First-principles data

Task: estimate the HSE06 result for trigonal Pb3Sn3SSe5 [No. 156].
Answer: theoretical bandgap energy 0.37 eV